Crystal	Space group	Theory	Remark	Net moment [μB/atom]
LaCu3Sb2	P-3m1	r²SCAN+rVV10	-	0.00
Cs2Cu3TiF12	R-3m	r²SCAN+U	-	0.00
W4CrCo6Si	R-3m	r2SCAN meta-GGA	the magnetic order is undecided	0.00
Ba2La2NbAs5	Pnma	r2SCAN meta-GGA	-	0.00